DFT results

Compound & Space group & System & Functional & Remark & Result & experimental value \\
\hline
monoclinic MoReS$_{4}$ & C2/m, No. 12 & 2D slab, thickness 1 layer & DFT-LDA & - & DOS near E$_{F}$ (about ±0.2 eV) 0.516 states/eV per atom & - \\
monoclinic ordered Hf$_{0.5}$Ti$_{0.5}$GeSi & C2, No. 5 & - & GGA-PBE & - & DOS near E$_{F}$ (about ±0.2 eV) 0.339 states/eV per atom & - \\
tetragonal MoNi$_{4}$ & I4/m, No. 87 & (001) slab, 5.3 Å thick & GGA-PBE & - & DOS near E$_{F}$ (about ±0.2 eV) 1.124 states/eV per atom & - \\
PtPdSi & I-4m2 & (100) surface, 8.1 Å film & r²SCAN & - & DOS near E$_{F}$ (about ±0.2 eV) 0.391 states/eV per atom & - \\
HfZrN2 & Pmmn & - & GGA-PBEsol & - & DOS near E$_{F}$ (about ±0.2 eV) 0.259 states/eV per atom; Hill-averaged shear modulus G$_{H}$ 166.3 GPa; modulus of elasticity (Hill average) 414.9 GPa; Poisson's ratio (Voigt–Reuss–Hill average) 0.247; polycrystalline longitudinal elastic wave velocity v$_{l}$ 6.812 km/s; transverse elastic wave velocity in the polycrystal 3.948 km/s & - \\
TiNbCu2 & P2/m & (001) surface, 8.8 Å film & DFT-LDA & - & DOS near E$_{F}$ (about ±0.2 eV) 1.165 states/eV per atom & - \\
tetragonal tungsten digermanide (WGe$_{2}$) & I4/mmm, No. 139 & - & RPBE & - & DOS near E$_{F}$ (about ±0.2 eV) 0.264 states/eV per atom; mean Fermi speed 4.663 10⁵ m/s & - \\
hexagonal ordered CrAs$_{0.5}$Sb$_{0.5}$ & P$\bar{6}$m2, No. 187 & (11$\bar{2}$0) slab, 5.7 Å thick & BLYP & - & DOS near E$_{F}$ (about ±0.2 eV) 0.549 states/eV per atom; spin polarisation of the electronic states near the Fermi level 51.71 %; maximum atom-resolved spin moment 3.379 μ_B & - \\
In & R-3m & - & PW91 & - & DOS near E$_{F}$ (about ±0.2 eV) 0.421 states/eV per atom; mean Fermi speed 14.53 10⁵ m/s & - \\
gold (Au) & - & - & WC & - & DOS near E$_{F}$ (about ±0.2 eV) 0.287 states/eV per atom; mean Fermi speed 13.30 10⁵ m/s & - \\
ordered NiGe$_{0.5}$Si$_{0.5}$ & - & (100) thin film, thickness ~9 Å, Pt replacing the outermost Ge atoms & GGA-PBE & - & DOS near E$_{F}$ (about ±0.2 eV) 0.482 states/eV per atom & - \\
L12 Fe$_{3}$Ge & - & (111) slab, 8.3 Å thick & GGA-PBE & - & DOS near E$_{F}$ (about ±0.2 eV) 0.659 states/eV per atom; spin polarisation of the electronic states near the Fermi level -50.97 %; maximum atom-resolved spin moment 2.312 μ_B & - \\
C38-type manganese aluminum germanide & - & - & rev-vdW-DF2 & - & DOS near E$_{F}$ (about ±0.2 eV) 0.562 states/eV per atom; spin polarisation of the electronic states near the Fermi level -26.36 %; maximum atom-resolved spin moment 1.905 μ_B & ordered moment 1.7 μB (Cu2Sb type, for Mn, M(I) site) \\
rutile iridium(IV) oxide & - & (001) slab, 7.9 Å thick & GGA-PBE & - & DOS near E$_{F}$ (about ±0.2 eV) 0.869 states/eV per atom & - \\
Ta2V3Si & P63/mmc & (10-10) surface, 4.2 Å film & GGA-PBEsol & - & DOS near E$_{F}$ (about ±0.2 eV) 1.462 states/eV per atom & - \\
IrAl3 & Pm-3m & (111) surface, 13.3 Å film & GGA-PBE & doubtful: the k-mesh, or the interpolation on it, may be too coarse & DOS near E$_{F}$ (about ±0.2 eV) 0.295 states/eV per atom & - \\
L12 Pt3Zn & Pm-3m & (111) surface, 4.5 Å film & GGA-PBE & - & DOS near E$_{F}$ (about ±0.2 eV) 1.046 states/eV per atom & - \\
rhombohedral Nb$_{2}$CN & R$\bar{3}$m, No. 166 & (11$\bar{2}$0) slab, 9.5 Å thick & GGA-PBE & - & DOS near E$_{F}$ (about ±0.2 eV) 0.484 states/eV per atom & - \\
orthorhombic titanium monosilicide (TiSi) & Cmmm, No. 65 & (010) slab, 6.2 Å thick & GGA-PBEsol & - & DOS near E$_{F}$ (about ±0.2 eV) 0.740 states/eV per atom & - \\
tetragonal TiMoN & I$\bar{4}$m2, No. 119 & (100) slab, 6.4 Å thick & GGA-PBE & - & DOS near E$_{F}$ (about ±0.2 eV) 0.892 states/eV per atom & - \\
TaS2 & R-3m & sheet, 1 layer & DFT-LDA & - & DOS near E$_{F}$ (about ±0.2 eV) 0.503 states/eV per atom & - \\
TiNbN2 & P-6m2 & (11-20) surface, 8.8 Å film & GGA-PBEsol & - & DOS near E$_{F}$ (about ±0.2 eV) 0.585 states/eV per atom; spin polarisation of the electronic states near the Fermi level 16.48 %; maximum atom-resolved spin moment 0.439 μ_B & - \\
hexagonal HfNbN$_{2}$ & P$\bar{6}$m2, No. 187 & - & GGA-PBEsol & - & DOS near E$_{F}$ (about ±0.2 eV) 0.347 states/eV per atom; mean Fermi speed 4.553 10⁵ m/s & - \\
trigonal Cr$_{3}$NiSb$_{4}$ & P$\bar{3}$m1, No. 164 & - & DFT-LDA & - & DOS near E$_{F}$ (about ±0.2 eV) 0.757 states/eV per atom; spin polarisation of the electronic states near the Fermi level -8.97 %; maximum atom-resolved spin moment 2.650 μ_B & - \\